According to GGA-PBEsol, Ni2Pd2GeSi3 (Pm, no. 6) has a mean distance between the nickel site and the 10 closest atoms of 2.539 Å.